Simulation summary

Calculations on Ge₃Ho₃Pd (space group C2/m, No. 12) with DFT (r2SCAN) yield a formation energy of -1.01 eV per atom.
With DFT (r2SCAN), we obtain for Nb₂O₉Sr₃Zn (space group P-3m1, No. 164) a formation energy of -3.01 eV per atom.
Calculations on La3U2O10 (space group C2/m) with hybrid DFT (HSE06) yield a formation energy of -3.59 eV per atom.
With DFT (r2SCAN), we obtain for HfReTi (space group P4/nmm, No. 129) a formation energy of -0.27 eV per atom.
With hybrid DFT (HSE06), we obtain for Ca₂MoO₆Ta (space group P2₁/m, No. 11) a formation energy of -2.79 eV per atom.
With DFT (r2SCAN), we obtain for Ca3Fe4V6O24 (space group P-1) a formation energy of -2.49 eV per atom.
With DFT (r2SCAN), we obtain for NPtZr₃ (space group Cmcm, No. 63) a formation energy of -1.36 eV per atom.
With r2SCAN+rVV10, we obtain for Ba₂S₄Zr (space group I4/mmm, No. 139) a formation energy of -2.25 eV per atom.